LiScSn (No. 216) by DFT (r2SCAN) => volume per atom 25.1 Å^3/atom
zinc tin arsenide (No. 160) by r2SCAN+rVV10 => volumetric mass density 5.56 g/cm^3, energy relative to the most stable decomposition products 41 meV per atom, cohesive energy of the solid 3.03 eV per atom, density of states at the Fermi energy 0.02 per eV per atom; vs measured: ZnSnAs2 (I-42d): density 5.533 g/cm³ (X-ray)
MnScAlSe4 (No. 156) by r2SCAN+rVV10 => largest atomic magnetic moment 4.12 μ_B, magnetization 0.00 T, Fermi-level spin polarization magnitude 0.00 %, energy by which FM order is favored over the best competing order -103 meV per magnetic atom
NaRaP (Pnma), (101) surface by DFT (r2SCAN) => E_surf 0.53 J/m^2
ScIn3Se6 (No. 156) by r2SCAN+rVV10 => calculated minimum direct energy gap 1.13 eV
Lu2Ta3ReRu8OsSn5 (Pmm2) by DFT (r2SCAN) => volumetric mass density 13.45 g/cm^3, energy relative to the most stable decomposition products 101 meV per atom, cohesive energy of the solid 6.11 eV per atom, density of states at the Fermi energy 0.17 per eV per atom
SrTiNb2N5 (No. 12) by DFT (r2SCAN) => volumetric mass density 5.50 g/cm^3, energy relative to the most stable decomposition products -13 meV per atom, cohesive energy of the solid 6.18 eV per atom, density of states at the Fermi energy 0.14 per eV per atom
Ni3SnO5 (Cm) by r2SCAN+U+rVV10 => volumetric mass density 6.48 g/cm^3